Calculated properties

When a Sn atom (in C3H9O3Sn; bonded to 3 O, and to 2 O of the surface) of the adsorbed product of the step O-H* + Sn(OMe)4 → O-Sn(OMe)3* + MeOH on hydroxylated wz-ZnO(0001) (5.6 μ-OH nm⁻²) (coverage 0.92 per nm²) is calculated with HSE06 ΔSCF on r2SCAN+rVV10 geometries (remark: its lab check passed, but had no case like this; the slab has an unscreened polarization field; the slab's own field lowers the top's lines by roughly 0.2 eV against the substrate's; its calibration, in a metal, may not carry over; the product may have lower forms), the Sn 3d5/2 BE (vs. E_vac of the adsorbate-free surface, one-point calibration to experiment) is 489.84 eV.
When a surface Sn atom (bonded to 5 O, and to O of the adsorbate; 1.9 Å below the adsorbate-free surface's top heavy atom) beside the adsorbed product of the step OH* + EtOH → OEt* + H2O on rutile SnO2(110) bearing terminal and bridging OH at 4.7 and 4.7 nm⁻² respectively (coverage 0.78 per nm²) is calculated with HSE06 ΔSCF on r2SCAN+rVV10 geometries (remark: its lab check passed, but had no case like this; its calibration, in a metal, may not carry over; the product may have lower forms), the Sn 3d5/2 BE (vs. E_vac of the adsorbate-free surface, one-point calibration to experiment) is 492.29 eV.